Calculated properties

DFT (PBEsol) predicts that rhombohedral YRbS2 (R3m) has a lowest zone-center optical phonon frequency (negative if imaginary) of 72.46 cm^-1, an average κ_L at room temperature of 3.941 W m-1 K-1, a phonon thermal conductivity perpendicular to the c-axis at room temperature of 4.799 W m-1 K-1, a κ_ph ∥ c at room temperature of 2.226 W m-1 K-1 and a direction-averaged lattice contribution to the thermal conductivity at room temperature with every element isotopically pure of 3.978 W m-1 K-1.
r2SCAN meta-GGA predicts that Ga5PBi3Sb (Imm2) has a lowest zone-center optical phonon frequency (negative if imaginary) of 32.70 cm^-1.
HSE06 hybrid DFT gives monoclinic yttrium(III) selenide (C2/m) (-3% biaxial strain in the (001) plane) a lowest zone-center optical phonon frequency (negative if imaginary) of 78.07 cm^-1.
r2SCAN meta-GGA predicts that orthorhombic Cu5Ru (Cmmm) has a lowest zone-center optical phonon frequency (negative if imaginary) of 143.1 cm^-1.
DFT (PBEsol) predicts that tetragonal Al6CuIrTi (P4mm) has a lowest zone-center optical phonon frequency (negative if imaginary) of 82.84 cm^-1.
r2SCAN meta-GGA predicts that KInCl3 (R3) (+1% biaxial strain in the (0001) plane, other dimensions held) has a lowest zone-center optical phonon frequency (negative if imaginary) of 49.03 cm^-1, an orientationally averaged electronic relative permittivity ε_r,∞ of 3.054 and an orientationally averaged refractive index in the long-wavelength limit of 1.748.
r2SCAN meta-GGA gives tetragonal barium peroxide a lowest zone-center optical phonon frequency (negative if imaginary) of 169.1 cm^-1.
DFT (PBEsol) predicts that Sc3GaO6 (P-3m1) has a lowest zone-center optical phonon frequency (negative if imaginary) of 77.19 cm^-1.
r2SCAN meta-GGA gives alpha-zinc pyrovanadate (+0.75% shear strain between [010] and [100]) a lowest zone-center optical phonon frequency (negative if imaginary) of 73.30 cm^-1, an orientationally averaged electronic relative permittivity ε_r,∞ of 4.149 and an orientationally averaged refractive index in the long-wavelength limit of 2.037.
HISS predicts that rhombohedral In2Y2BN5 (R-3m) has a lowest zone-center optical phonon frequency (negative if imaginary) of -581.6 cm^-1.
SevenNet-0 (machine-learned potential) gives monoclinic hafnium germanate (C2/m) a lowest zone-center optical phonon frequency (negative if imaginary) of 80.03 cm^-1.
r2SCAN meta-GGA predicts that monoclinic Al2NaS3I (Cm) (-1.5% biaxial strain in the (001) plane) has a lowest zone-center optical phonon frequency (negative if imaginary) of 40.00 cm^-1, an orientationally averaged electronic relative permittivity ε_r,∞ of 3.739 and an orientationally averaged refractive index in the long-wavelength limit of 1.933.
DFT (PBEsol) predicts that rhombohedral Zn3CdS4 (R3m) (at 3 GPa) has a lowest zone-center optical phonon frequency (negative if imaginary) of 37.32 cm^-1.
PET-OMat-S (machine-learned potential) gives orthorhombic InCu2Y2 (Immm) a lowest zone-center optical phonon frequency (negative if imaginary) of 95.08 cm^-1.
PET-OMat-S (machine-learned potential) gives tetragonal ZnCs2O2 (I4/mmm) a lowest zone-center optical phonon frequency (negative if imaginary) of 50.52 cm^-1.
r2SCAN meta-GGA gives hexagonal PbFe (P6/mmm) a lowest zone-center optical phonon frequency (negative if imaginary) of 56.34 cm^-1.